Calculated properties

According to rev-vdW-DF2, OH adlayer on Si-terminated C54-TiSi<sub>2</sub>(111) (slab cell with a surface area of 1.36 nm²) (remark: not checked against measurements; the surface itself rearranges) has a mean formation energy per adsorbate (6.6 per nm², against H2O(g) and H2(g)) of -1.12 eV.